crystal	symmetry	system	method	remark	result
(100)-oriented KBi2CuS4 surface	Cmc21, No. 36	half a layer of KBi2CuS4 termination above KBi2CuS4, from the bulk band edges	hybrid DFT (HSE06)	-	electron affinity χ 3.45 eV
C14H8Cl4K2O5	C2/c	-	hybrid DFT (HSE06)	-	theoretical monolayer energy gap 4.76 eV
K3B6O10Br	R3m, No. 160	Ba incorporated on the K sublattice (BaK)	hybrid DFT (HSE06)	-	(1+/0) charge transition level above the VBM 5.65 eV; donor ionization energy (1+/0) 1.01 eV; acceptor ionization energy (0/1-) 6.41 eV; (0/1-) charge transition level below the CBM 0.25 eV
Ca2BiO2(AsO4)	Cmc21	As vacancy	r2SCAN with HSE06 band edges	further charges may be stable	unpaired electron number in the q = +2 state 1; unpaired electron number in the q = +1 state 0.00; unpaired electron number in the q = 0 state 1; unpaired electron number in the q = -2 state 1; unpaired electron number in the q = -3 state 0.00; unpaired electron number in the q = -5 state 0.00
(110)-oriented VPt8 surface	I4/mmm, No. 139	3 Pt termination above VPt2	DFT (r2SCAN)	-	specific surface energy 1.87 J/m^2
ErFe4Al8	I4/mmm	(101) surface, ending in Al over Fe2Al2 and, on the other side, ending in Al over ErFe2Al2	DFT (r2SCAN)	-	mean surface energy γ 1.86 J/m^2; mean direction-averaged surface stress (tensile positive) 0.5 N/m
MgP2	P43212	Se on P's site, site 8b at 0.02 0.02 0.63	hybrid DFT (HSE06)	further charges may be stable	(1+/1-) charge transition level above the VBM 1.53 eV; (1+/1-) charge transition level below the CBM 0.63 eV
SrSnF6	Fm-3m, No. 225	native F interstitial (F_{i})	hybrid DFT (HSE06)	-	(1+/0) charge transition level above the VBM 1.30 eV; donor ionization energy (1+/0) 6.80 eV; acceptor ionization energy (0/1-) 2.70 eV; (0/1-) charge transition level below the CBM 5.40 eV
(210)-oriented InAl3Sb4 surface	P-43m, No. 215	Sb termination above 2 Al, from the bulk band edges	hybrid DFT (HSE06)	-	ionisation energy 4.91 eV
HfMo2O8	P-31c, No. 163	Cl incorporated on the O sublattice (ClO), site 12i at 0.05 0.36 0.8, in the growth that favours it most	r2SCAN+rVV10 with HSE06 band edges	further charges may be stable	formation energy at the VBM for charge state +1 -2.13 eV; formation energy at the VBM for charge state 0 1.44 eV
CaSe2O5	Pbca	La on Ca's site	hybrid DFT (HSE06)	-	(1+/1-) charge transition level above the VBM 3.39 eV; (1+/1-) charge transition level below the CBM 1.51 eV
(110)-oriented GaP2O6F surface	C2/c, No. 15	O termination above PO, from the bulk band edges	DFT (r2SCAN)	-	electron affinity χ 4.92 eV
Er2MgSe4	Fd-3m	Zr on Er's site	DD-RSH-CAM	further charges may be stable; 4f levels left out	(1+/0) charge transition level above the VBM 2.17 eV; donor ionization energy (1+/0) 0.46 eV
(10-10)-oriented anti-CdI2-type Ti2O surface	-	half a layer of O termination above Ti	DFT (r2SCAN)	-	perpendicular relaxation of the outermost oxygen atoms away from the slab's central plane -0.15 angstrom
orthorhombic Gd2TiO5	-	neutral O vacancy (VO), site 4c at 0.27 0.25 0.38, O-rich	DFT (r2SCAN)	-	formation energy 5.92 eV
(0001)-oriented CsV(SO4)2 surface	P-3, No. 147	half a layer of Cs termination above O	r2SCAN+U	-	local magnetic moment of the topmost V atoms 1.56 μB